Simulation summary

EAM (force field) predicts that the (001) MoCoNi2 surface (Cmcm) (4.1 Å slab) has a surface energy γ of 1.71 J m⁻².